Calculated properties

## Co3MoRu4 (space group Cmm2), at 1.5 GPa
r2SCAN results
calculated bandgap energy: 0.00 eV

## CTe2 (space group Pbcn), at 2 GPa
r2SCAN+D3(BJ) results
a: 6.251 Å
b: 7.194 Å
length of lattice vector c: 7.472 Å
ρ: 5.282 g/cm^3
⟨d_NN⟩: 1.907 Å
shortest center-to-vertex distance in the C coordination polyhedron: 1.907 Å

## AsC2GaNb4 (space group P-6m2), at 3 GPa
LDA results
density of states within about 0.2 eV of the Fermi energy: 0.346 states/eV per atom

## ClTeY, two-dimensional (2D) nanosheet
PET-OMat-S (machine-learned potential) results
mean in-plane stiffness (2D Young's modulus): 31.89 N/m

## Ag5Ta (space group P4/mmm)
PBEsol+SOC results
density of states within about 0.2 eV of the Fermi energy: 0.559 states/eV per atom

## Au4CoRu4 (space group I4/mmm), -1.2% biaxial strain in the (100) plane
HISS results
density of states within about 0.2 eV of the Fermi energy: 0.444 states/eV per atom
DOS spin polarization near E_F: -33.13 %
maximum spin magnetic moment on a single atom: 2.547 μ_B

## Cd6MgZnS6Se2 (space group Fmm2), +3.6% biaxial strain in the (010) plane, other dimensions held
r2SCAN results
remark: doubtful
E(ε) − E(0): 24.22 meV/atom

## C2P2Sc3V (space group P-3m1)
HSEsol results
calculated bandgap energy: 0.00 eV

## CSiTa2 (space group P63/mmc), on the lattice of Zr2SiC
vdW-DF3-opt1 results
density of states within about 0.2 eV of the Fermi energy: 0.417 states/eV per atom

## C2N4Si (space group Pn-3m), +3.6% biaxial strain in the (111) plane
PBEsol results
median optical transition energy: 6.055 eV
average in-plane stress (tensile positive): 2.590 GPa

## B4PtV3 (space group Pmmm), +3% biaxial strain in the (001) plane, other dimensions held
r2SCAN results
calculated bandgap energy: 0.00 eV

## Pb2ZrSnO6 (space group Pmm2)
HISS results
m_e*: 0.35 mₑ

## Ga2In4Se3Te3 (space group P3m1), at 4 GPa
rev-vdW-DF2 results
remark: doubtful: the gap is so narrow that the bands may be inverted
hole effective mass m_h* harmonically averaged over directions: 0.181 mₑ

## Pt2Si (space group I4/mmm), -2% uniaxial strain along [110]
LDA results
density of states within about 0.2 eV of the Fermi energy: 0.240 states/eV per atom
mean Fermi speed: 11.05 10⁵ m/s

## C5H10N2O7P2 (space group P-1)
HSE06+D3 results
calculated minimum direct band gap: 6.270 eV

## Hf4MoSe8Te2 (space group P3m1)
rev-vdW-DF2 results
average volume per atom: 24.7 Å³/atom

## BaPdSe3 (space group P63/mmc)
MACE-MPA-0 (machine-learned potential) results
heat of formation: -0.93 eV per atom

## K4WO5 (space group I4), -1% biaxial strain in the (110) plane
r2SCAN-L results
m_e*: 0.75 mₑ

## AlTiZn (space group P63/mmc), -2% uniaxial strain along [1-100]
r2SCAN results
average transverse strain: 0.483 %

## P2-CoNaO2
AM05 results
elastic tensor component C33: 251.5 GPa
elastic tensor component C44: 67.06 GPa
VRH Poisson's ratio: 0.257
longitudinal wave speed c_L in a polycrystal: 7.288 km s⁻¹
v_t (polycrystal): 4.169 km s⁻¹
Debye characteristic temperature from elastic data: 654.1 K

## Ga4HfTi2 (space group Immm)
HSE06 results
average volume per atom: 16.4 Å³/atom

## Y2BiTe (space group P4/mmm)
PBEsol results
average volume per atom: 29.2 Å³/atom

## Co4Ga2MnV (space group R3m), R3m order with 75% unlike pairs
PBEsol results
net magnetization: 0.75 μB per atom

## OS2Se3Sn4Te2 (space group Pm), +2.4% biaxial strain in the (001) plane, other dimensions held
LDA results
density of states within about 0.4 eV of the Fermi energy: 0.236 states/eV per atom